First-principles data

formula, system, method, remark, result
"a-O-Zr (33.3 at.% Zr, balance O)", interstitial iron atom, DFT-HSE06, this method missed its lab check; a learned potential made the glass; only 2 of 6 sites gave a value, "trap level σ over sites (vertical transition +3 → +4, energies from Ev) 0.16 eV"
a-Si3N4, silicon antisite on the nitrogen site, DFT-HSE06, this method missed its lab check in oxides; a learned potential made the glass; only 2 of 6 sites gave a value, "trap level σ over sites (vertical transition +1 → +2, energies from Ev) 0.51 eV; trap level σ over sites (vertical transition +1 → 0, energies from Ev) 0.07 eV"
"a-O-Ga (40 at.% Ga, balance O)", oxygen-site hydrogen, DFT-HSE06, this method missed its lab check; a learned potential made the glass, "trap level σ over sites (vertical transition 0 → +1, energies from Ev) 0.27 eV; trap level σ over sites (vertical transition -1 → 0, energies from Ev) 0.49 eV"
"a-Si-N-O (40 at.% N and 20 at.% O, balance Si)", silicon-site lanthanum, DFT-HSE06, this method missed its lab check in oxides; a learned potential made the glass; only 2 of 6 sites gave a value, "trap level σ over sites (vertical transition -1 → 0, energies from Ev) 0.03 eV"